[r²SCAN+rVV10] Sn4Te3S (Pmn21): volume per atom = 30.9 A^3/atom
[DFT (r2SCAN)] SrCaCoN2 (C2/m): volume per atom = 17.1 A^3/atom
[r²SCAN+rVV10] ZrTeS (P3m1): volume per atom = 27.0 A^3/atom
[DFT (r2SCAN)] γ-lithium iron(III) oxide (I41/amd): volume per atom = 8.9 A^3/atom
[DFT (r2SCAN)] Ca2NiSi (P-3m1), treated as non-magnetic: volume per atom = 23.4 A^3/atom
[r²SCAN+rVV10] Ca2HgCdSe4 (I-42m): volume per atom = 31.7 A^3/atom
[DFT-PBEsol] LN-type zinc metastannate: volume per atom = 11.3 A^3/atom
[r²SCAN+U] bismuth nickel manganese oxide (C2/c): volume per atom = 11.7 A^3/atom